Calculated properties

formula, symmetry, functional, result
BaMgZn2F8, P-1, DFT (r2SCAN), density of states effective mass for electrons 0.56 m_0; Nc at 300 K 1e+19 cm^-3; CB1–CB2 separation 1.88 eV; hole effective mass 3.9 m_0; DOS effective mass m*_DOS (holes) 6.1 m_0; effective density of states in the valence band at 300 K 3.8e+20 cm^-3
alpha-CsReO4, I41/amd, DFT (r2SCAN), density of states effective mass for electrons 3.6 m_0; Nc at 300 K 1.7e+20 cm^-3; CB1–CB2 separation 0.00 eV; hole effective mass 6.0 m_0; DOS effective mass m*_DOS (holes) 8.1 m_0; effective density of states in the valence band at 300 K 5.8e+20 cm^-3
matlockite-type CaBrF, -, r²SCAN+rVV10, density of states effective mass for electrons 0.83 m_0; Nc at 300 K 1.9e+19 cm^-3; CB1–CB2 separation 0.20 eV; hole effective mass 3.7 m_0; DOS effective mass m*_DOS (holes) 7.9 m_0; effective density of states in the valence band at 300 K 5.6e+20 cm^-3
ordered Ba2GeTe2.5Se1.5, "P1, triclinic", r²SCAN+rVV10, density of states effective mass for electrons 1.6 m_0; Nc at 300 K 5.2e+19 cm^-3; CB1–CB2 separation 0.29 eV; hole effective mass 0.54 m_0; DOS effective mass m*_DOS (holes) 0.75 m_0; effective density of states in the valence band at 300 K 1.6e+19 cm^-3
Zn2MnWO6, P21/c, r²SCAN+U, density of states effective mass for electrons 2.5 m_0; Nc at 300 K 9.8e+19 cm^-3; energy distance to the next-lowest conduction band with the same spin orientation 0.00 eV; hole effective mass 4.7 m_0; DOS effective mass m*_DOS (holes) 7.9 m_0; effective density of states in the valence band at 300 K 5.6e+20 cm^-3
K2YPuO4, P2/m, DFT (r2SCAN), density of states effective mass for electrons 9.5 m_0; Nc at 300 K 7.3e+20 cm^-3; energy distance to the next-lowest conduction band with the same spin orientation 0.14 eV; DOS effective mass m*_DOS (holes) 15 m_0; effective density of states in the valence band at 300 K 1.5e+21 cm^-3; splitting between the top valence band and the next same-spin band 0.03 eV
Sr4N2HBr, "R-3m, rhombohedral", DFT (r2SCAN), density of states effective mass for electrons 2.2 m_0; Nc at 300 K 8e+19 cm^-3; CB1–CB2 separation 0.13 eV; hole effective mass 17 m_0; DOS effective mass m*_DOS (holes) 28 m_0; effective density of states in the valence band at 300 K 3.8e+21 cm^-3
Cs3BaNi2F9, P-3m1, r²SCAN+U, density of states effective mass for electrons 12 m_0; Nc at 300 K 1e+21 cm^-3; energy distance to the next-lowest conduction band with the same spin orientation 0.04 eV; hole effective mass 46 m_0; DOS effective mass m*_DOS (holes) 32 m_0; effective density of states in the valence band at 300 K 4.5e+21 cm^-3
NaAcOCl2, "P4/nmm, tetragonal", DFT (r2SCAN), density of states effective mass for electrons 1.3 m_0; Nc at 300 K 3.7e+19 cm^-3; CB1–CB2 separation 0.23 eV; hole effective mass 2.2 m_0; DOS effective mass m*_DOS (holes) 8.1 m_0; effective density of states in the valence band at 300 K 5.7e+20 cm^-3
RbPtO2, "Cmcm, orthorhombic", DFT (r2SCAN), density of states effective mass for electrons 24 m_0; Nc at 300 K 3e+21 cm^-3; energy distance to the next-lowest conduction band with the same spin orientation 0.00 eV; hole effective mass 1.5 m_0; DOS effective mass m*_DOS (holes) 11 m_0; effective density of states in the valence band at 300 K 9.4e+20 cm^-3
Rb2Ni3Te4, "Fmmm, orthorhombic", r²SCAN+rVV10, density of states effective mass for electrons 1.2 m_0; Nc at 300 K 3.2e+19 cm^-3; CB1–CB2 separation 0.64 eV; hole effective mass 0.80 m_0; DOS effective mass m*_DOS (holes) 1.8 m_0; effective density of states in the valence band at 300 K 6e+19 cm^-3
GdAg2O4, "C2/c, monoclinic", DFT (r2SCAN), density of states effective mass for electrons 3.6 m_0; Nc at 300 K 1.7e+20 cm^-3; energy distance to the next-lowest conduction band with the same spin orientation 0.00 eV; hole effective mass 11 m_0; DOS effective mass m*_DOS (holes) 16 m_0; effective density of states in the valence band at 300 K 1.6e+21 cm^-3
Tl4Sc3NpTe8, "R-3m, rhombohedral", r²SCAN+rVV10, density of states effective mass for electrons 2.8 m_0; Nc at 300 K 1.1e+20 cm^-3; energy distance to the next-lowest conduction band with the same spin orientation 0.00 eV; hole effective mass 0.26 m_0; DOS effective mass m*_DOS (holes) 0.27 m_0; effective density of states in the valence band at 300 K 3.5e+18 cm^-3
KNaAmNbO5, "P4/nmm, tetragonal", DFT (r2SCAN), density of states effective mass for electrons 8.5 m_0; Nc at 300 K 6.3e+20 cm^-3; energy distance to the next-lowest conduction band with the same spin orientation 1.39 eV; hole effective mass 18 m_0; DOS effective mass m*_DOS (holes) 19 m_0; effective density of states in the valence band at 300 K 2e+21 cm^-3
Li3Ni(BO3)2, "P-1, triclinic", r²SCAN+U, density of states effective mass for electrons 23 m_0; Nc at 300 K 2.7e+21 cm^-3; energy distance to the next-lowest conduction band with the same spin orientation 0.00 eV; hole effective mass 20 m_0; DOS effective mass m*_DOS (holes) 13 m_0; effective density of states in the valence band at 300 K 1.2e+21 cm^-3
Co3InSnS2, R-3m, DFT (r2SCAN), density of states effective mass for electrons 8.8 m_0; Nc at 300 K 6.5e+20 cm^-3; CB1–CB2 separation 0.21 eV; hole effective mass 1.0 m_0; DOS effective mass m*_DOS (holes) 2.3 m_0; effective density of states in the valence band at 300 K 8.7e+19 cm^-3